DFT results

According to DFT (r2SCAN), CaGdCuS₃ (Cmcm) has a magnetic moment per atom of 0.00 μB per atom.

According to DFT (r2SCAN), RbCuZrSe₂S (Cmcm) has a calculated E_gap of 0.63 eV.